Computed values

When InCu(100) [I4/m] (4.7 Å film) is calculated with SevenNet-0 (machine-learned potential), the surface energy per unit area is 0.7 J/m2.
When the (001) surface of Ca2AgGaN [P21/m] (7.4 Å film) is calculated with vdW-DF-C09 (remark: doubtful: it includes the strain energy of another functional's geometry), the surface energy per unit area is 0.9 J/m2.
When GaIrCaBa(11-20) [R3m] (4.3 Å film) is calculated with DFT (r2SCAN), the surface energy per unit area is 0.6 J/m2.
We ran DFT (r2SCAN) on strontium peroxide(001) [Immm] (9.7 Å film) and found that its surface energy per unit area is 0.7 J/m2.
We ran DFT (r2SCAN) on the (001) surface of NiCuTe [P4/nmm] (17.3 Å film) and found that its surface energy per unit area is 0.4 J/m2.
We ran DFT-PBEsol on CuRu2Sc3(110) [P4/mmm] (6.8 Å film) and found that its surface energy per unit area is 2.0 J/m2.
We ran r²SCAN-L on indium(I) selenide(0001) [P63/mmc] (22.5 Å film) (remark: doubtful: it includes the strain energy of another functional's geometry) and found that its surface energy per unit area is 0.1 J/m2.
When the (11-20) surface of YPt2Al [R-3m] (8.7 Å film) is calculated with SevenNet-l3i5 (machine-learned potential), the surface energy per unit area is 1.2 J/m2.